Simulation summary

With r2SCAN, we obtain for TiRh4In3 (Im-3m) a density of 10.44 g/cm³, an energy above competing phases of 43 meV/atom, a cohesive energy of 4.81 eV/atom and a states at Fermi level of 0.46 per eV per atom.
Calculations on K2Te2O5 (P21/c, monoclinic) with r2SCAN yield a density of 4.26 g/cm³, an energy above competing phases of -21 meV/atom and a cohesive energy of 3.76 eV/atom.
Calculations on BiSbTe2 (P3m1) with r2SCAN+rVV10 yield a density of 7.08 g/cm³, an energy above competing phases of 51 meV/atom, a cohesive energy of 2.73 eV/atom and a states at Fermi level of 0.01 per eV per atom.
With r2SCAN+rVV10, we obtain for stannite CuZn2GaSe4 (I-42m, tetragonal) a density of 5.48 g/cm³, an energy above competing phases of 4 meV/atom and a cohesive energy of 3.36 eV/atom.
With r2SCAN+rVV10, we obtain for ordered Hg0.5Cd0.5S (I-42d, tetragonal) a density of 6.19 g/cm³, an energy above competing phases of 26 meV/atom and a cohesive energy of 2.54 eV/atom.
With r2SCAN+rVV10, we obtain for SrCaTbBiO6 (P21, monoclinic) a density of 6.87 g/cm³ and an energy above competing phases of 5 meV/atom.
With r2SCAN, we obtain for YCuAs2 (P4/nmm) a density of 6.70 g/cm³, an energy above competing phases of -22 meV/atom, a cohesive energy of 4.37 eV/atom and a states at Fermi level of 0.21 per eV per atom.
Calculations on MnPd6Bi (P4/mmm, tetragonal) with r2SCAN yield a density of 11.68 g/cm³, an energy above competing phases of 2 meV/atom, a cohesive energy of 4.07 eV/atom and a states at Fermi level of 0.56 per eV per atom.
With r2SCAN, we obtain for BaHg12Cd11O24 (C2/m, monoclinic) a density of 8.66 g/cm³, an energy above competing phases of 11 meV/atom and a cohesive energy of 2.74 eV/atom.
With PBEsol, we obtain for CsCl-type ScIr a density of 12.14 g/cm³, an energy above competing phases of -113 meV/atom and a states at Fermi level of 0.22 per eV per atom.
With r2SCAN, we obtain for Mo24IrSi7 (Im-3) a density of 9.52 g/cm³, an energy above competing phases of 14 meV/atom, a cohesive energy of 5.76 eV/atom and a states at Fermi level of 0.45 per eV per atom.
With r2SCAN, we obtain for Mg2NbN3 (C2/c, monoclinic) a density of 4.15 g/cm³, an energy above competing phases of -164 meV/atom and a cohesive energy of 5.28 eV/atom.
Calculations on W3B2 (P4/mbm, tetragonal) with LDA yield a density of 17.04 g/cm³, an energy above competing phases of 33 meV/atom and a states at Fermi level of 0.39 per eV per atom.
Calculations on 4H-SnS2 with vdW-DF-cx yield a density of 4.44 g/cm³ and an energy above competing phases of -48 meV/atom. Experiment gives SnS2 (P-3m1) a density of 4.5 g/cm³ (288 to 298 K).
With r2SCAN, we obtain for Li2CuF4 (Pc, monoclinic) a density of 3.61 g/cm³, an energy above competing phases of 20 meV/atom and a cohesive energy of 4.09 eV/atom.
Calculations on LiV3O8 (P21/m) with r2SCAN yield a density of 3.55 g/cm³, an energy above competing phases of -3 meV/atom and a cohesive energy of 5.70 eV/atom.
Calculations on OsPt15Si8 (F-43m, cubic) with r2SCAN yield a density of 15.11 g/cm³, an energy above competing phases of -9 meV/atom, a cohesive energy of 6.19 eV/atom and a states at Fermi level of 0.23 per eV per atom.
With r2SCAN, we obtain for Ti6ON2 (Pnnm, orthorhombic) a density of 5.00 g/cm³, an energy above competing phases of 9 meV/atom, a cohesive energy of 6.13 eV/atom and a states at Fermi level of 0.35 per eV per atom.
With r2SCAN, we obtain for TiVO4 (C2/m, monoclinic) a density of 4.40 g/cm³, an energy above competing phases of 39 meV/atom and a cohesive energy of 6.40 eV/atom.
Calculations on TlMgF3 (Pm-3m, cubic) with r2SCAN+rVV10 yield a density of 7.10 g/cm³, an energy above competing phases of -5 meV/atom and a cohesive energy of 4.47 eV/atom.
With r2SCAN, we obtain for LaMg12 (I4/mmm, tetragonal) a density of 2.29 g/cm³, an energy above competing phases of -2 meV/atom, a cohesive energy of 1.95 eV/atom and a states at Fermi level of 0.37 per eV per atom.
Calculations on ordered Ga0.5Al0.5Sb (I-42d, tetragonal) with r2SCAN+rVV10 yield a density of 4.90 g/cm³, an energy above competing phases of 3 meV/atom and a cohesive energy of 3.30 eV/atom.
Calculations on V7Cr (I4/mmm, tetragonal) with PBEsol yield a density of 6.69 g/cm³, an energy above competing phases of 7 meV/atom and a states at Fermi level of 1.54 per eV per atom.
Calculations on Ga4SnS4 (Pa-3) with r2SCAN yield a density of 4.30 g/cm³, an energy above competing phases of 4 meV/atom and a cohesive energy of 3.62 eV/atom.